DFT results

PBEsol predicts that Hf2VPd2 in #139 (remark: doubtful: the cell and its end members may not have kept one structure) has an energy relative to the composition-weighted average of V3Pd2 and Hf3Pd2 in their I4/mmm forms of -25.16 meV atom⁻¹. PBEsol gives Hf5VPd4 in #65 (remark: doubtful: the cell and its end members may not have kept one structure) an energy relative to the composition-weighted average of V3Pd2 and Hf3Pd2 in their I4/mmm forms of 19.17 meV atom⁻¹.